DFT (LDA) predicts that YScO3 (yttrium orthoscandate) (P2/m) has a theoretical lowest direct bandgap of 3.894 eV.
PET-MAD-S 1.6+D3(BJ) (machine-learned potential) predicts that CuPt-ordered In2PAs (R3m) (-0.5% uniaxial strain along [0001]) has a cell volume per atom of 26.6 Å^3/atom.